Computed values

Ag2Te2S (C2/m), (20-1) surface by r2SCAN+rVV10 → surface energy 0.3 J/m2
(0001) Zr3VFe8 surface (#160) by r2SCAN → surface energy 2.4 J/m2
Nd3As2Se (Immm), (010) surface by r2SCAN → surface energy 0.7 J/m2
(110) Ta2Si surface (#140) by r2SCAN → surface energy 3.1 J/m2
(001) melilite-type Sr2MgGe2O7 surface by r2SCAN → surface energy 1.1 J/m2
(110) Sr2Sb surface (#139) by r2SCAN+rVV10 → surface energy 0.5 J/m2
Sc3CrC3 (Cmcm), (001) surface, no spin by PBEsol → surface energy 1.5 J/m2
(210) AcFeO3 surface (#221) by r2SCAN+U → surface energy 1.4 J/m2
Li2LaAu (Pmmn), (001) surface by r2SCAN → surface energy 0.7 J/m2
(111) Ce3GeTe2 surface (#12) by r2SCAN → surface energy 0.8 J/m2
RbNa2NbO4 (I-42m), (001) surface by r2SCAN → surface energy 0.6 J/m2
(311) Tl2Ru2O7 pyrochlore surface by r2SCAN → surface energy 1.0 J/m2
(010) Ti5VC3 surface (#12) by r2SCAN → surface energy 2.7 J/m2
(213) ZnSnBi2 surface (#122) by r2SCAN+rVV10 → surface energy 0.6 J/m2
(31-3) ordered In0.25Al0.75N surface (#8) by r2SCAN → surface energy 2.0 J/m2
(110) Ni2ScO4 surface (#88) by r2SCAN (remark: may be polar) → surface energy 1.8 J/m2
(110) NiSiO3 surface (#15) by r2SCAN+U → surface energy 1.1 J/m2
(110) AsSe2 surface (#5) by r2SCAN → surface energy 0.3 J/m2
TlSbF6 (R-3m), (12-32) surface by r2SCAN+rVV10 (remark: perhaps lowered by a distortion) → surface energy 0.2 J/m2
(021) VFe14Al surface (#65) by r2SCAN → surface energy 2.5 J/m2
(0001) Ba3FeTa2O9 surface (#164) by r2SCAN → surface energy 0.9 J/m2
(130) Na4Ni3Sb2O10 surface (#12) by r2SCAN+U → surface energy 1.0 J/m2
(10-14) Sc4Zn3Ga surface (#166) by r2SCAN → surface energy 1.7 J/m2
(20-21) SrMg2N2 surface (#164) by r2SCAN → surface energy 1.1 J/m2
BaLaO (P4/nmm), (103) surface by r2SCAN+rVV10 → surface energy 0.6 J/m2
(132) Zr3Ag4Zn2 surface (#66) by r2SCAN+rVV10 → surface energy 1.7 J/m2
(151) Ti2CuGe4 surface (#63) by r2SCAN → surface energy 1.4 J/m2
(10-11) InGaS3 surface (#169) by r2SCAN+rVV10 → surface energy 0.6 J/m2
(201) ZrNi4P2 surface (#136), spin-restricted by r2SCAN → surface energy 2.0 J/m2
(101) GaGe3C3N surface (#6) by r2SCAN (remark: may be polar) → surface energy 2.4 J/m2
(001) Si2BP surface (#122) by r2SCAN (remark: may be polar) → surface energy 1.7 J/m2
BaGe4O9 (P321), (11-21) surface by r2SCAN → surface energy 0.9 J/m2